We ran optB88-vdW on Ag<sub>3</sub>SbO<sub>4</sub> in P-43n (-2% strain applied along the [110] axis) and found that its D(E) averaged from about 0.4 eV below to about 0.4 eV above E<sub>F</sub> is 0.413 states/eV per atom. We ran PBEsol on TaNbW2Mo8 in P-1 (+2.4% biaxial strain in the (100) plane, other dimensions held) and found that its D(E) averaged from about 0.4 eV below to about 0.4 eV above E<sub>F</sub> is 0.525 states/eV per atom, its strain-induced change in total energy is 33.07 meV per atom and its mean in-plane normal stress in the tension-positive convention is 13.34 GPa. When rock salt SbAl in Fm-3m is calculated with SCAN, the D(E) averaged from about 0.4 eV below to about 0.4 eV above E<sub>F</sub> is 0.476 states/eV per atom. We ran HSE06 on the hafnium niobium ruthenium nitride HfNb<sub>3</sub>Ru<sub>2</sub>N<sub>6</sub> in P3m1 and found that its D(E) averaged from about 0.4 eV below to about 0.4 eV above E<sub>F</sub> is 0.351 states/eV per atom. We ran LDA+SOC on the Zr-Ir-Co compound ZrIr<sub>2</sub>Co in C2/m and found that its D(E) averaged from about 0.4 eV below to about 0.4 eV above E<sub>F</sub> is 0.987 states/eV per atom. We ran optPBE-vdW on Ba<sub>3</sub>Hf<sub>3</sub>Sb<sub>5</sub>P in Cm and found that its D(E) averaged from about 0.4 eV below to about 0.4 eV above E<sub>F</sub> is 0.289 states/eV per atom and its BaHfP<sub>2</sub>–BaHfSb<sub>2</sub> mixing energy (R-3m endmembers as reference) is 15.04 meV per atom. When YPt3P in P4mm is calculated with r²SCAN, the D(E) averaged from about 0.4 eV below to about 0.4 eV above E<sub>F</sub> is 0.463 states/eV per atom. We ran AM05 on Ag<sub>4</sub>Pb<sub>2</sub>S<sub>2</sub>Te<sub>3</sub>Se in P1 (fixed Ag<sub>4</sub>Sn<sub>2</sub>S<sub>2</sub>Te<sub>3</sub>Se cell) and found that its D(E) averaged from about 0.4 eV below to about 0.4 eV above E<sub>F</sub> is 0.569 states/eV per atom.